First-principles data

InGaZnO4 in the amorphous state, Zn atom (bonded to 4 O; 3.66 Å from the defect) at an O vacancy holding one H (charge +1; as H on metal; the missing O was bonded to 3 In and 1 Ga; nearest metals In at 2.2 Å, Ga at 2.3 Å, In at 2.3 Å, In at 2.7 Å and Ga at 3.6 Å) / LAK on r²SCAN geometries (remark: such values missed their lab check; a learned potential made the glass) / quadrupole coupling C_Q of ⁶⁷Zn 18.0 MHz